DFT results

| Crystal | Symmetry | Case | Functional | Average volume per atom [Å3/atom] |
|---|---|---|---|---|
| SrCaY2Au4Zn4 | C2/m | -2.4% biaxial strain in the (001) plane | PBEsol | 21 |
| Fe1 Hf1 In1 Ir1 | F-43m, cubic | -1.2% equibiaxial strain in (110) | r2SCAN | 16 |